Crystal  Symmetry  System  Theory  Remark  Result
NaO4I(001) surface  C2/c  11.7 Å slab  r²SCAN  -  mean distance to the closest neighbouring atom 1.890 angstrom; extent of the slab's atomic coordinates along the surface normal 10.88 angstrom; minimum atomic pair distance r_min 1.770 angstrom
MgHg2Zn2Te5 (magnesium mercury zinc telluride)  I-4m2  (100) slab, 8.9 Å slab  GGA-PBEsol  -  EA 4.03 eV
SnTiPtSe6  P312  -  r2SCAN+D3(BJ)  doubtful: the cell and its end members may not have kept one structure  alloy formation enthalpy from the P-31m parent compounds SnPt2Se6 and SnTi2Se6 43.38 meV atom⁻¹
TlHCl2  P21/m  Pb substituting for Tl, 1 in 8  v2-sregTM  -  theoretical widest gap in the density of states around EF 2.392 eV; theoretical gap between the highest occupied and lowest unoccupied levels 0.000 eV
K4CuAgSb2 (potassium copper silver antimonide)  C2/m  -  DFT-LDA  -  mean atomic volume 29.8 A^3/atom
Nb2PtSi2  C2/m  neutral O interstitial, 30-atom cell, from the pure elements  r²SCAN  -  energy of formation -1.59 eV
Y3Sc4InN8 (yttrium scandium indium nitride)  R3m  neutral V_N (site 4 of 8), 48 atoms per supercell  HSE  -  theoretical widest gap in the density of states around EF 0.903 eV; theoretical gap between the highest occupied and lowest unoccupied levels 0.000 eV
intermetallic MnPdNi6  P-6m2  -  PET-OMat-S (machine-learned potential)  -  formation energy from the elements -0.02 eV atom⁻¹